Calculated properties

With r²SCAN on r²SCAN+rVV10 geometries, we obtain for a freestanding TiO2 thin film with (110) surfaces and 5 cation layers derived from the orthorhombic α-PbO2-type structure (Pbcn) (indexed on a 4.5 × 5.5 × 4.9 Å cell, bare) (remark: not checked against measurements; these methods wrongly put other TiO2 phases below rutile) a total energy referenced to the bulk rutile structure (space group P42/mnm) of 237.6 meV per cation and an E_rel of the parent bulk (ref. bulk rutile, P42/mnm) of -19.5 meV per cation.